Computed values

bare TiN (100) substrate, surface Ti atom (bonded to 5 N, and to N of the adsorbate; 0.1 Å below the adsorbate-free surface's top heavy atom) beside intact adsorbed trisilylamine, adsorbate coverage of 0.86 per nm² by r2SCAN on r2SCAN+rVV10 geometries (remark: at best metastable, as a reacted form is lower) => Bader atomic charge q(Ti) in the electronic ground state 1.79 e, final-state Bader charge of Ti, including the core-hole charge 1.42 e
bare (001) surface of C54-TiSi2, surface Ti atom (bonded to 7 Si, and to F and 2 C of the adsorbate; 0.2 Å above the adsorbate-free surface's top heavy atom) beside reacted hexafluorobutadiene (split into C4F3 (on Si and Ti) and 3 × F (on Ti)), adsorbate coverage of 0.64 per nm² by r2SCAN on r2SCAN+rVV10 geometries (remark: the thin slab distorts; the surface is metastable, as it has a lower form; other products may be lower) => Bader atomic charge q(Ti) in the electronic ground state 1.54 e, final-state Bader charge of Ti, including the core-hole charge 1.14 e
Al3Ti (I4/mmm), D0_22 structure by r2SCAN => Bader charge of Ti (on the site beside 12 Al) 0.86 e, Bader charge of Al (on the site beside 4 Ti and 8 Al) -0.26 e
gaseous titanium tetrachloride (TiCl4), Ti atom (bonded to 4 Cl), isolated molecule by r2SCAN on r2SCAN+rVV10 geometries => Bader atomic charge q(Ti) in the electronic ground state 1.99 e, final-state Bader charge of Ti, including the core-hole charge 1.73 e
InN (P63mc), In-site Ti at an IDB* on the (10-10) plane, charge state +1 by r2SCAN => net atomic charge of Ti from Bader analysis, site nearest the fault plane 2.04 e, distance between titanium and its closest atom, for Ti on the site nearest the fault plane 1.948 Å, Bader charge on Ti in the bulk-like region far from the fault 2.05 e, shortest interatomic distance to Ti at a site far from the fault 1.954 Å
sandwich of non-crystalline HfO2 between TiN(001) slabs (oxygen content raised by 5.2 atoms per nm²), added Ti atom (bonded to 6 O at 1.80 to 2.42 Å; 2.6 Å into the amorphous HfO2 from the electrode's outer plane) at Ti on Hf's site (2.6 Å into the amorphous HfO2 from the electrode's outer plane) in a stack by r2SCAN (remark: one small model of the interface; the stack has a lower, rebuilt form) => net atomic charge of Ti from Bader analysis of the ground state 2.32 e, number of electrons gained by the core-ionized atom in bands within ~1 eV of E_F 1.01
lone titanium atom on a free-standing one-layer 1H-NbS2 membrane with one vacant S column (two S atoms missing), at the relaxed adatom position by rev-vdW-DF2 => Bader partial charge of titanium 1.02 e, Ti magnetic moment (Hirshfeld) 0.00 μB, total magnetic moment 0 μB, shortest titanium–sulfur distance 2.30 Å, shortest titanium–niobium distance 2.69 Å
TiN(001)/m-ZrO2(010)/TiN(001) (+5.5 O/nm²), Ti atom (bonded to 2 O at 1.91 to 1.95 Å and 5 N at 2.07 to 2.59 Å; 0.4 Å outside the electrode's outer plane) in a stack by r2SCAN (remark: one small model of the interface) => net atomic charge of Ti from Bader analysis of the ground state 2.15 e
MoSi2 (I4/mmm), Ti atom occupying a Mo lattice site by r2SCAN => partial charge on titanium from Bader analysis 1.17 e, Ti site moment, m(Ti) 0.0 μB, defect relaxation volume 1.1 Å3, closest Ti-Si contact 2.59 Å, closest Ti-Mo contact 3.21 Å
bare NiSi(010), in the setting Pnma, whose b is the shortest axis, Ti atom (bonded to 4 Cl, and to Si of the surface) of intact adsorbed TiCl4, coverage 0.89 per nm² by r2SCAN on r2SCAN+rVV10 geometries (remark: the thin slab distorts; the surface is metastable, as it has a lower form; may be in another magnetic state; at best metastable, as a reacted form is lower) => Bader atomic charge q(Ti) in the electronic ground state 1.70 e, final-state Bader charge of Ti, including the core-hole charge 1.33 e, ground-state spin moment on the titanium atom 0.00 μB, local spin magnetic moment on Ti in the core-hole state 2.12 μB, number of electrons gained by the adsorbate on core-hole formation from Bader analysis, which overestimates the charge transfer 1.35
gaseous (cyclopentadienyl)trimethoxotitanium (TiCp(OMe)3), Ti atom (bonded to 3 O and 5 C), free gas-phase molecule by r2SCAN on r2SCAN+rVV10 geometries => Bader atomic charge q(Ti) in the electronic ground state 2.12 e, final-state Bader charge of Ti, including the core-hole charge 1.86 e
single Ti atom on freestanding 1T-TiS2 monolayer with one S vacancy in the top S layer, landing site for approach from below by r2SCAN+rVV10 => Bader partial charge of titanium 1.46 e, shortest titanium–sulfur distance 2.24 Å, shortest Ti-Ti distance 3.21 Å
hydroxylated anatase TiO2(001) surface (4.7 terminal OH/nm²), Ti atom (in C6H15O3Ti; bonded to 3 O, and to 2 O of the surface) of the adsorbed product of the step O-Ti(OiPr)3* + H2O → O-Ti(OH)(OiPr)2* + iPrOH (earlier: Ti(OiPr)4 binds at O-H and loses OiPr as iPrOH), adsorbate coverage of 0.78 per nm² by r2SCAN on r2SCAN+rVV10 geometries (remark: the real surface's full reconstruction is left out; the product may have lower forms) => Bader atomic charge q(Ti) in the electronic ground state 2.27 e, final-state Bader charge of Ti, including the core-hole charge 2.06 e, number of electrons gained by the adsorbate on core-hole formation from Bader analysis, which overestimates the charge transfer 0.52
TiC (Fm-3m) by r2SCAN => Bader charge of Ti (on the site beside 6 C) 1.78 e, Bader charge of C (on the site beside 6 Ti) -1.78 e
Ti on Cu's site in amorphous Cu50Ta50, mean over sites by r2SCAN (remark: a learned potential made the glass) => Bader partial charge of titanium 0.95 e, V_B(Ti) 10.4 Å3, magnetic moment of the titanium atom, m(Ti) 0.1 μB, d_min(Ti–X), X = any neighbouring atom 2.44 Å
individual Ti atom on a free-standing 1H-MoSe2 membrane with a single-atom Mo vacancy, at the relaxed adatom position by r2SCAN+rVV10 => Bader partial charge of titanium 1.58 e, Ti magnetic moment (Hirshfeld) 0.27 μB, total magnetic moment 2 μB, shortest titanium–selenium distance 2.53 Å, shortest titanium–molybdenum distance 3.29 Å